| compound | system | functional | remark | result |
|---|---|---|---|---|
| amorphous indium-gallium oxide (1:2 In:Ga) | Ga atom (bonded to 4 O; 2.70 Å from the defect) at interstitial H (charge +1; as a hydroxyl; nearest metals Ga at 2.5 Å, Ga at 2.7 Å, Ga at 2.7 Å, In at 2.7 Å and Ga at 3.3 Å) | DFT-r2SCAN | such values missed their lab check; a learned potential made the glass | nuclear quadrupole coupling constant C_Q of ⁷¹Ga 13.8 MHz; electric field gradient asymmetry parameter 0.59 |
| amorphous InGaZnO_x (In/Ga/Zn molar ratio 1/4/1) | Ga atom (with a share of the trapped electrons; neighbours O at 1.89, 1.90 and 1.93 Å; nearest metal In at 2.76 Å; 2.39 Å from the defect) at interstitial H (charge -1; as a hydroxyl; nearest metals Ga at 2.4 Å, Zn at 2.4 Å, Ga at 2.5 Å, Ga at 2.5 Å and In at 2.8 Å) | LAK on r2SCAN geometries | such values missed their lab check; a learned potential made the glass; metals trap two of the electrons, and in HSE06 such forms are almost never as stable as charge +1 | nuclear quadrupole coupling constant C_Q of ⁷¹Ga -20.6 MHz; electric field gradient asymmetry parameter 0.40 |
| amorphous gallium-zinc oxide (5:1 Ga:Zn) | Ga atom (bonded to 5 O; to 6 O without the defect; 2.44 Å from the defect) at an O vacancy with one H 4.0 Å away (charge +1; as H on metal; the missing O was bonded to 3 Ga; the metals nearest to the vacant site are Ga at 1.7 Å, Ga at 2.1 Å, Ga at 2.4 Å, Ga at 3.0 Å and Ga at 3.4 Å) | LAK on r2SCAN geometries | such values missed their lab check; a learned potential made the glass; includes a lasting rearrangement of the glass | nuclear quadrupole coupling constant C_Q of ⁷¹Ga 12.9 MHz |
| amorphous In-Ga oxide (In:Ga = 1:1) | Ga atom (bonded to 4 O; 2.65 Å from the defect) at interstitial H (charge -1; as H on metal; nearest metals Ga at 1.7 Å, In at 1.8 Å, Ga at 2.7 Å, In at 3.1 Å and Ga at 3.3 Å) | DFT-r2SCAN | such values missed their lab check; a learned potential made the glass; usually not the lowest form at this charge; includes a lasting rearrangement of the glass | nuclear quadrupole coupling constant C_Q of ⁷¹Ga -19.2 MHz; electric field gradient asymmetry parameter 0.22 |